Computed values

Task: estimate the BEEF-vdW result for the (11-20) surface plane of hexagonal In2 N2 Sr1 (#194) (5.2 Å film) (remark: doubtful: it includes the strain energy of another functional's geometry).
Answer: γ$_{surf}$ 1.11 J m-2

Q: What does BLYP give for a substitutional Cu impurity at the Cr site (Cu$_\text{Cr}$) (8-fold site) in orthorhombic Au5 Cr3 (#65) (16.7% Cu) (remark: not the ground state)?
A: The D(E) averaged from about 0.4 eV below to about 0.4 eV above E$_{F}$ is 0.664 states/eV per atom, the electron spin polarization in an energy window around E$_{F}$ is 40.23 %, the net magnetic moment of the simulation cell (spin only) is 20.45 Bohr magnetons and the maximum atom-resolved spin moment is 3.726 Bohr magnetons.

Q: What does r2SCAN meta-GGA give for a neutral Sb vacancy (next to 1 Ga and 3 In) in In4GaAs3Sb2 (Cm) (30-atom cell, from the pure elements)?
A: The ΔE$_{f}$ is 2.00 eV.

Q: What does r2SCAN meta-GGA give for Ca6SnSiO2 (P4/mmm)?
A: The volume per atom is 21.7 Å³ per atom.

Q: What does r2SCAN meta-GGA give for a neutral N vacancy (V$_\text{N}$) (site 4 of 5) in triclinic As1 Ga2 In4 N5 (#1) (24-atom cell)?
A: The average nearest-neighbor outward relaxation at the defect site is -0.103 Å and the maximum atomic displacement in the host lattice is 0.215 Å.

Q: What does MACE-MPA-0 (machine-learned potential) give for monoclinic Se8 Si3 Sn1 (#5)?
A: The volume per atom is 28.9 Å³ per atom.

Q: What does HSE06 hybrid DFT give for tetragonal Ni9 Sc2 V1 (#123)?
A: The D(E) averaged from about 0.4 eV below to about 0.4 eV above E$_{F}$ is 0.322 states/eV per atom.

Q: What does HSE06 hybrid DFT give for Lu substituting for Mo in γ-MoC (P-6m2) (1 in 18)?
A: The substitutional energy is 3.23 eV.

Q: What does rMS-RPBEl give for In5SnSe6 (Cm) (far pair) (remark: doubtful: the average over energy may be far from the value at the Fermi level itself, and can even change the other way)?
A: The D(E) averaged from about 0.4 eV below to about 0.4 eV above E$_{F}$ is 0.158 states/eV per atom.

Q: What does r2SCAN meta-GGA give for tetragonal Ga2 Ir2 La1 (#139)?
A: The D(E) averaged from about 0.4 eV below to about 0.4 eV above E$_{F}$ is 0.431 states/eV per atom.

Q: What does HSE06 hybrid DFT give for trigonal Ba1 O6 Rh1 Sb1 (#149)?
A: The theoretical largest gap near E$_{F}$ is 1.561 eV, the theoretical energy of the lowest unoccupied state relative to the highest occupied state is 1.518 eV and the maximum atom-resolved spin moment is 1.158 Bohr magnetons.

Q: What does GGA-PBEsol give for hexagonal Al1 Co1 Pu1 (#189) (remark: doubtful)?
A: The D(E) averaged from about 0.4 eV below to about 0.4 eV above E$_{F}$ is 2.125 states/eV per atom, the electron spin polarization in an energy window around E$_{F}$ is 66.30 % and the maximum atom-resolved spin moment is 4.462 Bohr magnetons.

Task: estimate the r2SCAN+SOC result for a neutral Au vacancy (site 2 of 3) in Au5Ag (P4/mmm) (24-atom cell).
Answer: D(E) averaged from about 0.4 eV below to about 0.4 eV above E$_{F}$ 0.301 states/eV per atom

Q: What does GGA-PBEsol give for a neutral Cr-on-Ir antisite (Cr$_\text{Ir}$) (site 3 of 4) in tetragonal Cr2 Ir9 Ni1 (#123) (48-atom cell, from the pure elements) (remark: doubtful)?
A: The ΔE$_{f}$ is 0.11 eV.

Q: What does GGA-PBEsol give for the (001) surface plane of orthorhombic Mn1 Pt6 Ti5 (#71) (17.6 Å film)?
A: The WF is 4.50 eV.

Q: What does CAM-B3LYP give for triclinic As4 Cd1 Ge2 Zn1 (#1)?
A: The theoretical E$_{g}$ is 2.95 eV.